Relaxed structures from a DFT study of Zn on Hf's site near the interface of amorphous HfO2 on amorphous InGaZnO4

They can include metastable forms and reference structures, such as a clean host or a free molecule. Learned potentials proposed many of the starting structures, and made any amorphous part.

A periodic cell (Ga20Hf39In20O160Zn21, charge -2), relaxed in r2SCAN:
260
Lattice="11 0 0 0 11 0 0 0 26.3517" pbc="T T T"
O 7.875 0.958 0.077
O 6.007 8.382 0.084
In 1.701 9.284 0.205
O 4.352 5.706 0.446
O 5.159 0.087 0.495
Ga 0.925 4.294 0.746
O 3.407 8.251 0.687
In 9.509 2.106 0.871
O 10.39 5.544 0.868
Zn 5.229 2.014 0.983
O 0.183 7.938 1.111
Zn 6.996 7.462 1.515
O 7.622 9.698 1.53
O 7.198 5.383 1.635
In 4.846 9.526 1.797
In 9.699 9.529 1.835
In 1.916 1.008 1.913
O 0.762 10.265 1.858
Zn 7.245 0.538 2.028
O 1.842 5.36 2.014
O 0.856 2.845 2.063
O 3.684 2.13 2.229
Ga 9.002 5.472 2.215
In 3.628 6.589 2.199
O 8.78 7.403 2.318
O 6.616 2.389 2.378
Ga 0.641 6.76 2.464
O 9.244 0.831 2.638
O 9.244 3.63 2.642
Zn 6.133 4.202 2.757
O 5.376 7.707 2.763
Zn 2.931 3.737 2.93
O 3.224 10.413 2.858
O 1.969 7.803 3.156
O 5.867 10.821 3.399
O 4.509 4.859 3.473
O 10.465 5.909 3.644
Ga 1.626 9.597 3.573
Zn 4.265 0.908 3.717
Zn 8.105 2.441 3.811
In 0.108 3.839 3.808
O 10.309 9.282 3.92
O 1.226 0.6 4.095
O 7.669 5.956 4.531
In 9.118 7.582 4.503
In 10.187 0.371 4.574
O 1.996 3.996 4.634
In 5.804 7.147 4.725
Ga 6.847 10.355 4.853
O 3.69 6.818 4.961
O 7.287 8.623 5.014
O 6.805 3.214 5.089
O 8.175 0.656 5.232
O 10.216 2.623 5.21
O 3.743 1.711 5.393
O 2.058 9.424 5.445
In 3.658 4.804 5.568
Ga 7.267 4.784 5.888
In 2.014 0.625 6.084
Zn 5.426 2.15 6.072
Ga 3.004 8.007 6.134
O 5.972 0.081 6.328
O 5.646 5.588 6.328
O 9.921 7.516 6.461
O 10.957 10.749 6.489
O 4.746 8.475 6.739
Zn 0.389 8.803 6.755
Ga 10.637 3.063 6.947
Ga 7.733 0.99 7.076
O 0.069 4.775 7.445
O 8.335 4.907 7.398
O 1.814 7.434 7.398
Ga 4.866 10.151 7.481
O 1 1.932 7.612
O 3.275 4.51 7.595
Ga 9.758 6.113 7.59
O 6.454 2.245 7.72
Zn 5.568 6.966 7.724
O 3.132 10.744 7.709
O 9.185 2.18 7.761
Zn 1.734 5.624 8.112
O 8.449 10.603 8.061
In 10.393 0.398 8.429
O 7.2 7.288 8.687
O 0.588 9.55 8.828
In 7.801 3.479 8.927
O 5.737 10.436 9.05
Zn 2.025 2.304 9.165
Ga 4.199 4.558 9.274
O 4.508 6.461 9.259
O 10.258 6.703 9.324
In 7.548 9.214 9.269
Ga 2.361 10.025 9.259
Zn 5.5 1.418 9.447
O 3.933 2.704 9.559
O 6.098 4.5 10.005
O 3.631 8.927 9.985
O 2.385 5.43 10.116
Ga 10.887 8.363 10.079
O 2.144 0.497 10.285
O 7.176 1.984 10.285
O 10.103 0.948 10.386
Ga 3.142 7.168 10.542
O 9.019 3.995 10.588
In 6.325 6.618 10.566
O 9.263 9.063 10.601
Ga 9.62 5.723 10.777
O 1.354 2.801 10.94
O 1.384 7.939 11.076
O 6.458 8.789 11.078
Ga 4.904 9.876 11.092
O 5.041 0.705 11.299
In 8.339 0.693 11.37
Zn 0.648 0.658 11.566
In 3.381 1.88 11.587
O 8.182 6.479 11.607
Zn 6.768 3.38 11.703
Ga 1.689 4.451 11.662
O 10.984 5.262 11.912
O 4.527 6.779 11.875
O 3.489 3.963 12.149
In 9.86 3.289 12.487
O 0.249 9.976 12.541
In 8.579 8.486 12.566
O 4.197 9.462 12.762
O 7.939 2.216 12.876
Ga 4.46 5.269 12.9
Ga 1.047 8.366 12.975
O 7.993 10.528 12.995
O 6.191 4.58 13.128
O 10.783 1.595 13.166
O 2.63 1.061 13.332
O 1.991 6.73 13.448
O 10.376 7.529 13.388
Zn 5.488 8.293 13.463
O 1.151 3.957 13.586
Zn 7.75 5.829 13.764
O 7.182 7.645 13.804
O 9.363 4.655 14.007
Zn 10.325 10.768 13.975
Hf 0.205 5.764 14.168
Zn 3.297 10.371 14.178
Hf 1.433 2.17 14.502
Hf 7.401 1.012 14.608
O 4.253 5.567 14.72
O 1.844 8.916 14.724
O 5.627 2.3 15.017
Hf 2.971 7.185 15.272
O 4.676 8.291 15.276
O 8.97 10.941 15.34
Hf 5.657 4.269 15.405
O 0.678 0.378 15.488
O 8.373 2.409 15.714
O 7.315 5.263 15.728
O 6.083 10.898 15.704
O 1.623 5.709 15.824
O 2.853 2.688 15.874
O 0.028 2.848 15.883
O 10.169 6.041 15.943
O 3.369 10.823 16.066
Hf 9.185 4.291 16.255
Hf 9.975 1.22 16.563
Hf 4.544 1.353 16.551
Hf 5.817 9.104 16.744
Hf 1.289 9.791 16.723
O 7.531 8.219 16.765
O 2.405 7.908 17.124
O 10.814 8.304 17.098
O 5.305 4.165 17.292
Hf 0.588 6.449 17.488
Hf 1.779 3.394 17.552
O 10.878 4.333 17.671
O 10.521 10.669 17.744
O 5.097 7.434 17.84
O 8.28 4.639 17.998
O 5.894 1.482 18.055
Hf 6.747 6.156 18.132
Hf 9.019 8.823 18.058
O 9.336 2.024 18.284
O 3.495 2.273 18.291
O 2.256 10.284 18.348
O 5.116 9.933 18.527
O 7.966 10.488 18.487
O 2.087 5.191 18.584
O 1.059 1.974 18.666
Hf 3.53 8.519 19.003
O 8.045 7.322 19.066
Hf 5.284 3.218 19.193
O 10.55 6.149 19.26
Hf 9.797 3.818 19.37
Hf 9.7 0.411 19.63
O 5.784 5.311 19.61
Hf 2.6 0.84 19.693
O 1.636 7.802 19.655
Hf 6.348 0.235 19.752
O 9.991 9.2 19.863
O 6.891 2.599 20.248
O 4.621 1.276 20.393
Hf 1.248 5.814 20.42
O 0.562 0.205 20.646
O 8.687 4.803 20.645
O 4.249 7.588 20.627
O 3.062 9.934 20.588
O 9.737 2.178 20.747
O 0.453 4 20.735
Zn 9.155 6.749 20.663
O 4.163 3.809 20.785
O 8.127 0.128 20.908
Hf 0.716 9.1 21.035
O 2.323 1.977 21.403
O 6.018 9.843 21.407
Hf 4.59 5.708 21.534
O 0.145 7.068 21.745
Hf 0.417 2.167 21.853
Hf 7.619 3.65 21.868
O 8.055 7.688 21.934
O 2.504 5.935 21.983
O 6.395 5.238 22.198
Hf 4.181 9.207 22.235
Hf 4.175 2.325 22.324
Hf 7.947 9.638 22.326
O 10.117 9.553 22.54
O 2.086 8.695 22.58
O 4.087 0.2 22.839
O 6.193 2.457 22.963
O 5.029 7.374 23.095
O 4.096 4.256 23.208
O 8.584 5.197 23.209
O 8.828 2.654 23.282
Hf 1.464 6.982 23.418
O 0.652 0.755 23.473
O 0.499 3.311 23.542
Hf 7.192 6.675 23.518
O 8.504 0.015 24.019
O 7.203 8.742 24.064
O 3.296 2.068 24.315
Hf 9.794 4.184 24.357
Hf 10.4 10.38 24.359
O 10.966 5.977 24.514
O 3.908 9.245 24.533
O 6.126 0.253 24.588
Hf 7.357 1.89 24.56
O 2.879 6.331 24.713
Hf 4.143 0.202 24.87
O 5.814 5.762 24.861
O 0.591 8.583 24.867
Hf 1.265 1.981 25.024
Hf 4.039 4.313 25.175
Hf 4.519 7.376 25.291
O 8.318 6.532 25.421
O 8.31 3.481 25.672
Hf 7.288 9.94 25.75
O 5.591 3.05 25.752
O 10.801 0.74 25.929
Hf 10.102 7.205 25.852
O 9.316 9.231 25.911
O 10.823 3.241 25.995
O 2.306 3.638 26.043
O 2.388 0.353 26.133
Zn 6.978 4.851 26.128

A periodic cell (Ga20Hf39In20O160Zn21, charge -1, net moment 1 μB), relaxed in r2SCAN:
260
Lattice="11 0 0 0 11 0 0 0 26.3517" pbc="T T T"
O 7.924 0.928 0.071
O 6.091 8.319 0.098
In 1.76 9.225 0.243
O 4.473 5.627 0.405
O 5.19 0.05 0.484
O 3.491 8.197 0.641
Ga 0.92 4.272 0.721
O 10.373 5.493 0.807
In 9.544 2.085 0.889
Zn 5.24 1.983 0.996
O 0.237 7.864 1.105
O 7.665 9.687 1.513
Zn 7.008 7.447 1.598
O 7.216 5.37 1.663
In 4.864 9.507 1.8
In 9.729 9.474 1.832
In 1.912 0.983 1.896
O 0.776 10.22 1.851
Zn 7.273 0.518 2.026
O 0.84 2.817 2.029
O 1.874 5.342 1.967
In 3.691 6.537 2.133
O 3.68 2.112 2.208
Ga 9.035 5.449 2.19
O 8.815 7.384 2.306
O 6.639 2.373 2.359
Ga 0.709 6.74 2.498
O 9.263 0.812 2.643
O 9.256 3.61 2.641
O 5.384 7.697 2.778
O 3.232 10.402 2.831
Zn 2.961 3.723 2.928
Zn 6.193 4.178 2.876
O 2.041 7.8 3.128
O 5.874 10.809 3.389
O 4.516 4.866 3.469
O 10.493 5.884 3.618
Ga 1.65 9.582 3.579
Zn 4.265 0.891 3.706
Zn 8.129 2.41 3.823
In 0.118 3.804 3.798
O 10.329 9.252 3.917
O 1.229 0.591 4.077
O 7.659 5.972 4.543
In 9.122 7.568 4.503
In 10.188 0.347 4.568
O 2.005 3.998 4.609
In 5.792 7.171 4.758
Ga 6.844 10.367 4.861
O 6.774 3.262 5.024
O 3.69 6.832 4.995
O 7.294 8.636 4.999
O 8.165 0.682 5.224
O 10.214 2.614 5.208
O 3.738 1.71 5.368
O 2.068 9.431 5.442
In 3.641 4.824 5.577
Ga 7.253 4.796 5.898
In 2.007 0.636 6.077
Zn 5.412 2.174 6.053
Ga 3.007 8.025 6.164
O 5.962 0.102 6.328
O 5.636 5.596 6.348
O 9.921 7.513 6.456
O 10.953 10.744 6.473
O 4.748 8.505 6.757
Zn 0.383 8.804 6.761
Ga 10.625 3.07 6.947
Ga 7.708 1.016 7.078
O 0.052 4.783 7.448
O 8.312 4.927 7.409
O 1.8 7.453 7.41
Ga 4.853 10.186 7.495
O 0.989 1.94 7.604
O 3.25 4.537 7.602
Ga 9.745 6.121 7.596
O 6.435 2.293 7.695
Zn 5.55 6.98 7.739
O 3.112 10.765 7.712
O 9.162 2.202 7.756
O 8.419 10.611 8.035
Zn 1.708 5.645 8.126
In 10.368 0.399 8.399
O 7.166 7.333 8.712
O 0.569 9.565 8.823
In 7.78 3.503 8.933
O 5.704 10.496 9.072
Zn 1.985 2.332 9.179
Ga 4.163 4.596 9.287
O 4.468 6.498 9.273
O 10.22 6.717 9.332
In 7.511 9.264 9.291
Ga 2.332 10.065 9.27
Zn 5.45 1.473 9.476
O 3.893 2.754 9.593
O 6.063 4.542 10.034
O 3.599 8.97 10.008
O 2.342 5.478 10.133
Ga 10.854 8.387 10.075
O 2.113 0.538 10.295
O 10.094 0.958 10.339
O 7.143 2.016 10.276
O 8.944 4.036 10.639
In 6.274 6.671 10.575
Ga 3.099 7.214 10.559
O 9.23 9.077 10.597
Ga 9.553 5.766 10.79
O 1.317 2.858 10.945
O 1.343 7.984 11.089
O 6.408 8.834 11.101
Ga 4.863 9.942 11.108
O 4.978 0.772 11.33
In 8.362 0.791 11.374
Zn 0.609 0.682 11.562
In 3.314 1.945 11.633
O 8.123 6.53 11.635
Zn 6.749 3.456 11.694
Ga 1.617 4.511 11.671
O 10.916 5.33 11.939
O 4.486 6.829 11.903
O 3.394 4.025 12.223
O 0.174 10.006 12.55
In 9.804 3.375 12.572
In 8.535 8.543 12.563
O 4.157 9.541 12.788
O 7.871 2.29 12.889
Ga 4.405 5.323 12.929
O 7.938 10.585 12.95
Ga 0.994 8.414 12.984
O 10.661 1.594 13.091
O 6.15 4.636 13.177
O 2.488 1.142 13.357
O 1.943 6.772 13.442
O 10.321 7.586 13.435
Zn 5.457 8.371 13.461
O 0.982 3.985 13.624
Zn 7.67 5.913 13.754
O 7.149 7.723 13.851
Zn 10.184 10.805 13.945
O 9.223 4.759 14.058
Hf 0.148 5.837 14.2
Zn 3.229 10.472 14.17
Hf 7.24 1.058 14.562
Hf 1.246 2.187 14.554
O 1.822 8.975 14.72
O 4.225 5.587 14.763
O 5.444 2.28 14.855
Hf 2.96 7.258 15.247
O 4.673 8.34 15.291
O 8.791 10.936 15.313
Hf 5.603 4.229 15.378
O 0.508 0.409 15.495
O 10.569 2.802 15.653
O 5.965 10.935 15.717
O 8.05 2.424 15.799
O 1.598 5.823 15.797
O 2.571 2.698 15.975
O 7.171 5.292 15.981
O 10.137 6.034 16.013
O 3.233 10.923 16.071
Hf 9.151 4.271 16.241
Hf 9.755 1.182 16.544
Hf 4.516 1.409 16.552
Hf 5.841 9.113 16.747
Hf 1.309 9.879 16.72
O 7.574 8.243 16.79
O 4.936 3.73 17.122
O 2.444 7.954 17.127
O 10.857 8.33 17.096
Hf 0.638 6.48 17.483
O 0.062 4.244 17.56
Hf 1.972 3.44 17.776
O 5.173 7.424 17.822
O 10.526 10.718 17.758
Hf 6.898 6.236 18.041
Hf 9.091 8.886 18.043
O 5.887 1.412 18.051
O 8.44 4.647 18.087
O 9.38 2.052 18.317
O 3.469 2.103 18.371
O 2.231 10.311 18.392
O 5.137 9.895 18.544
O 8.02 10.553 18.485
O 2.205 5.284 18.634
O 1.044 2.166 18.965
O 8.181 7.349 19.046
Hf 3.56 8.5 18.99
Hf 5.32 3.151 19.157
O 10.625 6.044 19.241
Hf 10.024 3.795 19.307
O 5.879 5.168 19.358
Hf 9.732 0.442 19.667
O 1.637 7.818 19.654
Hf 6.38 0.215 19.763
Hf 2.602 0.803 19.784
O 10.043 9.218 19.863
O 6.934 2.472 20.194
O 4.654 1.231 20.437
O 8.668 4.811 20.526
Hf 1.33 5.866 20.453
Zn 9.287 6.792 20.624
O 4.281 7.51 20.58
O 3.095 9.888 20.607
O 0.572 0.219 20.697
O 4.223 3.777 20.75
O 9.699 2.261 20.819
O 0.479 4.076 20.826
O 8.174 0.108 20.942
Hf 0.757 9.11 21.067
O 6.068 9.801 21.412
O 2.36 1.981 21.489
Hf 4.662 5.653 21.532
Hf 7.732 3.424 21.805
O 0.211 7.077 21.756
Hf 0.447 2.218 21.887
O 8.123 7.672 21.876
O 2.589 5.906 22.007
O 6.502 5.101 22.107
Hf 4.246 9.162 22.228
Hf 4.225 2.285 22.327
Hf 7.986 9.604 22.351
O 2.15 8.68 22.597
O 10.165 9.515 22.553
O 4.115 0.162 22.838
O 8.852 5.106 22.804
O 6.271 2.4 22.916
O 5.125 7.274 23.015
O 4.181 4.226 23.186
O 8.847 2.618 23.379
Hf 7.315 6.546 23.382
Hf 1.572 6.956 23.442
O 0.656 0.747 23.47
O 0.498 3.315 23.572
O 8.537 10.929 24.041
O 7.244 8.618 24.064
O 3.345 2.05 24.328
Hf 9.754 4.27 24.401
Hf 10.445 10.345 24.372
O 0.145 5.924 24.542
O 4.052 9.18 24.475
O 6.164 0.216 24.582
Hf 7.368 1.883 24.612
O 3.007 6.289 24.704
O 5.962 5.737 24.816
Hf 4.176 0.154 24.864
O 0.657 8.543 24.881
Hf 1.267 1.96 25.014
O 8.589 6.219 25.073
Hf 4.032 4.275 25.151
Hf 4.682 7.33 25.233
O 5.611 3.011 25.741
O 8.288 3.497 25.691
Hf 7.329 9.888 25.732
Hf 10.199 7.161 25.811
O 10.837 0.695 25.941
O 9.337 9.118 25.889
O 10.814 3.204 25.967
O 2.307 3.624 26.019
O 2.421 0.286 26.111
Zn 6.852 4.734 26.221

A periodic cell (Ga20Hf39In20O160Zn21, charge +2), relaxed in r2SCAN:
260
Lattice="11 0 0 0 11 0 0 0 26.3517" pbc="T T T"
O 5.938 8.384 0.045
O 7.846 0.905 0.085
In 1.659 9.29 0.167
O 4.237 5.716 0.423
O 5.149 0.075 0.477
Ga 0.914 4.297 0.747
O 3.345 8.236 0.706
O 10.324 5.511 0.778
In 9.475 2.107 0.895
Zn 5.228 2.019 0.998
O 0.146 7.938 1.082
Zn 6.999 7.453 1.436
O 7.567 9.676 1.536
O 7.155 5.344 1.658
In 4.81 9.519 1.8
In 9.695 9.563 1.82
O 0.766 10.267 1.833
In 1.91 1.011 1.939
Zn 7.227 0.523 2.03
O 1.816 5.398 1.979
O 0.884 2.872 2.077
O 3.695 2.119 2.225
Ga 8.983 5.457 2.184
O 6.682 2.374 2.336
In 3.61 6.588 2.294
O 8.755 7.405 2.257
Ga 0.631 6.793 2.451
O 9.237 0.754 2.59
O 9.245 3.607 2.636
O 5.388 7.702 2.724
Zn 2.911 3.707 2.944
Zn 6.173 4.165 2.906
O 3.222 10.413 2.872
O 1.942 7.82 3.166
O 5.876 10.851 3.374
O 4.482 4.836 3.452
O 10.426 5.92 3.578
Ga 1.604 9.61 3.582
Zn 4.247 0.9 3.736
In 0.099 3.863 3.818
Zn 8.14 2.451 3.876
O 10.307 9.28 3.893
O 1.209 0.607 4.084
O 7.662 5.988 4.512
In 9.118 7.593 4.492
In 10.179 0.362 4.582
O 1.985 4.053 4.625
In 5.818 7.211 4.721
O 3.702 6.859 4.897
Ga 6.846 10.397 4.852
O 6.731 3.299 5.007
O 7.307 8.672 4.98
O 8.16 0.725 5.205
O 10.185 2.64 5.199
O 3.721 1.723 5.385
O 2.051 9.449 5.445
In 3.653 4.852 5.563
Ga 7.248 4.831 5.884
In 2 0.633 6.096
Zn 5.394 2.186 6.074
Ga 3.007 8.027 6.107
O 5.972 0.115 6.324
O 5.634 5.645 6.31
O 9.923 7.529 6.447
O 10.943 10.767 6.485
O 4.752 8.505 6.707
Zn 0.394 8.816 6.754
Ga 10.623 3.076 6.945
Ga 7.725 1.022 7.079
O 0.062 4.787 7.434
O 8.323 4.924 7.383
O 1.824 7.438 7.369
Ga 4.863 10.174 7.475
O 0.981 1.945 7.625
O 3.284 4.526 7.584
Ga 9.756 6.125 7.576
O 6.439 2.286 7.703
Zn 5.563 7.004 7.721
O 3.135 10.772 7.723
O 9.168 2.207 7.766
O 8.45 10.633 8.047
Zn 1.733 5.634 8.091
In 10.389 0.424 8.441
O 7.199 7.316 8.685
O 0.601 9.582 8.811
In 7.793 3.515 8.924
O 5.735 10.464 9.052
Zn 2.011 2.33 9.176
Ga 4.205 4.591 9.261
O 4.503 6.498 9.251
O 10.246 6.705 9.322
In 7.566 9.239 9.253
Ga 2.365 10.064 9.28
Zn 5.484 1.452 9.435
O 3.927 2.732 9.566
O 6.098 4.54 10.005
Ga 10.893 8.371 10.031
O 3.628 8.966 10.032
O 2.384 5.454 10.11
O 2.137 0.532 10.313
O 7.147 2.015 10.285
O 10.079 0.996 10.405
Ga 3.148 7.189 10.536
O 8.963 4.025 10.64
In 6.329 6.663 10.557
O 9.287 9.092 10.583
Ga 9.618 5.742 10.788
O 1.348 2.828 10.975
O 1.376 7.975 11.055
O 6.502 8.832 11.088
Ga 4.941 9.891 11.068
O 5.032 0.725 11.289
In 8.305 0.721 11.367
Zn 0.624 0.729 11.573
In 3.378 1.926 11.588
O 8.189 6.515 11.637
Zn 6.81 3.438 11.692
Ga 1.702 4.496 11.653
O 10.981 5.267 11.937
O 4.546 6.829 11.867
O 3.485 4.003 12.171
In 9.858 3.326 12.516
In 8.645 8.528 12.543
O 0.252 10.043 12.558
O 4.344 9.569 12.83
O 7.954 2.239 12.898
Ga 4.506 5.304 12.863
Ga 1.056 8.419 12.934
O 8.013 10.565 13.021
O 6.219 4.595 13.15
O 10.816 1.676 13.263
O 2.687 1.174 13.396
O 2.029 6.792 13.389
O 10.413 7.573 13.421
Zn 5.657 8.478 13.565
O 1.174 4.017 13.661
Zn 7.753 5.86 13.72
O 7.29 7.707 13.851
Zn 10.312 10.831 13.972
O 9.384 4.714 14.054
Hf 0.255 5.819 14.175
Zn 3.337 10.476 14.171
Hf 7.439 1.034 14.618
Hf 1.476 2.248 14.552
O 4.306 5.618 14.69
O 1.924 9 14.664
O 5.684 2.305 15.08
Hf 3.104 7.285 15.134
O 4.833 8.34 15.346
Hf 5.632 4.277 15.424
O 8.991 10.966 15.374
O 0.686 0.47 15.53
O 8.492 2.441 15.716
O 7.318 5.244 15.74
O 6.107 10.892 15.73
O 1.766 5.847 15.762
O 2.932 2.718 15.936
O 10.341 5.958 16.045
O 3.318 10.882 16.089
O 0.164 2.963 16.176
Hf 9.144 4.357 16.239
Hf 10.005 1.248 16.602
Hf 4.619 1.304 16.591
Hf 1.36 9.852 16.635
O 7.582 7.838 16.784
Hf 6.04 9.11 16.869
O 2.557 7.945 17.044
O 10.934 8.304 16.998
O 5.335 4.184 17.34
Hf 0.916 6.593 17.405
Hf 1.863 3.249 17.641
O 10.395 10.592 17.71
Hf 9.071 8.685 17.948
O 10.755 4.343 18.006
O 8.197 4.531 18.032
O 5.201 7.51 17.959
O 6.018 1.488 18.109
Hf 6.838 6.162 18.111
O 7.565 10.025 18.199
O 3.551 2.178 18.338
O 9.243 1.831 18.361
O 2.163 10.165 18.383
O 4.907 10.007 18.452
O 1.08 1.764 18.643
O 2.145 5.076 18.557
O 10.591 5.605 18.796
Hf 3.529 8.468 18.961
O 8.302 7.161 19.091
Hf 5.462 3.227 19.21
Hf 9.4 3.572 19.539
O 1.539 7.59 19.455
Hf 9.847 0.285 19.644
O 5.819 5.376 19.643
Hf 6.277 0.022 19.653
Hf 2.642 0.739 19.674
O 10.016 9.124 19.766
O 7.248 2.976 20.193
O 4.811 1.28 20.434
Hf 1.231 5.611 20.382
O 4.159 7.537 20.643
O 3.034 9.836 20.575
O 8.096 10.95 20.646
O 0.644 0.088 20.655
O 0.374 3.856 20.658
O 9.77 1.958 20.842
O 4.263 3.768 20.756
Zn 9.137 6.779 20.835
O 8.871 4.86 20.929
Hf 0.732 8.999 20.94
O 2.376 1.932 21.336
O 5.968 9.761 21.38
Hf 4.548 5.685 21.495
O 0.056 6.937 21.522
Hf 0.473 2.106 21.864
O 2.42 5.806 21.935
O 7.994 7.694 22.027
Hf 7.555 3.826 22.058
O 6.338 5.391 22.246
Hf 4.199 2.28 22.3
Hf 4.128 9.164 22.261
Hf 7.913 9.659 22.296
O 2.01 8.563 22.508
O 10.091 9.535 22.45
O 4.069 0.159 22.827
O 6.202 2.475 22.953
O 4.082 4.234 23.167
O 4.954 7.4 23.174
O 8.806 2.696 23.31
Hf 1.377 6.887 23.389
O 0.692 0.709 23.464
O 0.493 3.283 23.531
O 8.392 5.2 23.489
Hf 7.079 6.78 23.646
O 8.487 0.045 23.943
O 7.131 8.832 24.04
O 3.315 2.067 24.305
Hf 10.38 10.362 24.312
Hf 9.798 4.133 24.409
O 10.822 5.998 24.44
O 6.089 0.27 24.578
Hf 7.351 1.872 24.57
O 3.758 9.246 24.557
O 2.769 6.298 24.667
O 0.535 8.559 24.826
Hf 4.103 0.195 24.879
O 5.705 5.74 24.927
Hf 1.251 1.948 25.04
Hf 4.002 4.252 25.131
Hf 4.371 7.376 25.339
O 8.154 6.698 25.56
O 8.304 3.429 25.737
Hf 7.238 9.941 25.748
O 5.588 3.053 25.752
O 10.756 0.716 25.877
Hf 10.026 7.223 25.859
O 9.277 9.269 25.896
O 10.819 3.203 26.005
O 2.276 3.625 26.02
O 2.366 0.376 26.136
Zn 6.929 4.784 26.158
